Simulation summary

| Formula | Symmetry | Case | Theory | Remark | Result | experimental value |
|---|---|---|---|---|---|---|
| GaMn₄Hf | F4̄3m | - | r2SCAN | doubtful: the cells may be in different spin or electronic states, so their differences needn't come from the stated change | mean density of states in a window of roughly ±0.4 eV centred on EF 1.081 states/eV per atom; spin polarization around the Fermi energy 6.04 %; highest spin magnetic moment among all atomic sites 1.967 μB | - |
| BaTiO3 | C2/m | (100) surface, 12.9 Å film | PBEsol | - | electron affinity χ 1.73 eV | BaTiO3 (P4mm): electron affinity = 3.82 eV |
| InGa2Al2N5 | Imm2 | - | mTASK | - | calculated max. energy gap near EF 2.876 eV; calculated ε(lowest unoccupied) − ε(highest occupied) 2.876 eV | - |
| WSe₆ICl₆ | P1̄ | - | LDA | - | mean density of states in a window of roughly ±0.4 eV centred on EF 0.556 states/eV per atom | - |
| ScYCSe | P3̄m1 | - | r2SCAN | - | mean density of states in a window of roughly ±0.4 eV centred on EF 0.059 states/eV per atom | - |
| Co2NiAl3 | P4/mmm | neutral Al vacancy (next to 4 Co and 4 Ni), 24-atom cell | vdW-DF-cx | - | mean density of states in a window of roughly ±0.4 eV centred on EF 0.498 states/eV per atom | - |
| RuAgO4 | C2/c | neutral O vacancy (site 2 of 2), 24-atom cell, from the pure elements | PBEsol | - | energy of formation 1.77 eV | - |
| ZnTiNb2O8 | P2 | neutral Ti interstitial, 24-atom cell | DD-RSH-CAM | - | calculated max. energy gap near EF 2.831 eV; calculated ε(lowest unoccupied) − ε(highest occupied) 0.000 eV; net spin magnetic moment per cell 2 μB; highest spin magnetic moment among all atomic sites 0.729 μB | - |
| TaTlF₆ | Fm3̄m | - | HSE06 | - | ΔEf -3.12 eV/atom | - |
| GaAlW₂Se₈ | Cm | - | LDA | - | ΔEf -0.41 eV/atom | - |
| TiSiC2 | P-4m2 | neutral H interstitial, 32-atom cell, from the pure elements | HSE06 | doubtful: it includes the strain energy of another functional's geometry | energy of formation 0.94 eV | - |
| Sn₆Ru₄Ca | I4̄2m | (001) surface, 14.7-Å-thick slab | LDA | doubtful: it includes the strain energy of another functional's geometry | surface formation energy 1.66 J/m^2 | - |
| Fe₄Mn₈Y | I4/mmm | - | HSE06 | - | mean density of states in a window of roughly ±0.4 eV centred on EF 0.467 states/eV per atom; spin polarization around the Fermi energy -43.81 %; highest spin magnetic moment among all atomic sites 4.056 μB | - |
| SnTiHfS₆ | - | 2D sheet | r2SCAN | doubtful | electron affinity χ 5.84 eV | - |
| InTlF₃ | I4/mmm | (100) surface, 8.6-Å-thick slab | r2SCAN | - | calculated min. direct gap 3.168 eV | - |
| CoMn | P3̄m1 | (101̄0) surface, 8.5-Å-thick slab | MEAM (force field) | - | surface formation energy 1.63 J/m^2 | - |
| InAg₂ | - | slab cut parallel to the (101) plane, thickness ≈ 8 Å, indexed as {610} in the underlying cubic cell | HISS | - | mean density of states in a window of roughly ±0.2 eV centred on EF 0.324 states/eV per atom | - |
| AgCoF4 | Cmmm | (010) surface, 14.5 Å film | r2SCAN+rVV10 | not the ground state | net magnetic moment μ 0.67 μ_B/atom | - |
| SnGeS3 | P21/c | - | PET-MAD-S 1.6 (machine-learned potential) | doubtful: it includes the strain energy of another functional's geometry | ΔEf -0.47 eV/atom | - |
| Ta₂CuO₆ | P1̄ | - | LDA+U | not the ground state | net magnetic moment μ 0.11 μ_B/atom | - |
| In₂IrBa | Cmcm | (110) surface, 12.3-Å-thick slab | r2SCAN+D3(BJ)-ATM | - | surface formation energy 1.09 J/m^2 | - |
| IrPtSn4 | P4/mmm | (101) surface, 14.8 Å film | PBEsol | - | surface formation energy 0.76 J/m^2 | - |
| AuNi₄Hf | F4̄3m | - | N12 | - | mean density of states in a window of roughly ±0.4 eV centred on EF 0.727 states/eV per atom | - |
| Co₅MoWNb | Amm2 | neutral Mo_{W}, 32-atom cell, μi = μi(pure element) | r2SCAN+rVV10 | - | energy of formation 0.00 eV | - |
| Mo₂SSe₂Te | Cm | - | HSE06+D3 | - | calculated min. direct gap 1.711 eV | - |
| ZnSnSeTe | Cm | Sb_{Se}, 1/9 substitution | SG4 | - | calculated ε(lowest unoccupied) − ε(highest occupied) 0.000 eV | - |
| SnHgAg₂S₃Te | Cm | (010) surface, 4.1-Å-thick slab | HSE06 | - | IP 6.37 eV | - |
| CaMo6Se8 | R-3 | Te substituting for Se (next to 1 Ca and 3 Mo), 1 in 16 | r2SCAN | - | substitutional energy 1.08 eV | - |
| Ru₃CoGeSi₃ | R3 | - | HISS | - | mean density of states in a window of roughly ±0.4 eV centred on EF 0.274 states/eV per atom; spin polarization around the Fermi energy 74.94 %; highest spin magnetic moment among all atomic sites 1.564 μB | - |
| RuMoTaTi | F4̄3m | neutral Ru_{Ti}, 32-atom supercell | SG4 | - | mean density of states in a window of roughly ±0.4 eV centred on EF 0.616 states/eV per atom | - |
| Pu2Ir3Rh3B4 | P6/mmm | Zr substituting for Pu (next to 6 B, 2 Pu and 12 Rh), 1 in 4 | PBEsol | doubtful | highest spin magnetic moment among all atomic sites 4.729 μB | - |
| L12 CuAu₃ | - | Co_{Au}, 1/24 substitution | HSE06 | - | mean density of states in a window of roughly ±0.4 eV centred on EF 0.241 states/eV per atom; spin polarization around the Fermi energy -0.11 %; net spin magnetic moment per cell 2.12 μB; highest spin magnetic moment among all atomic sites 2.106 μB | - |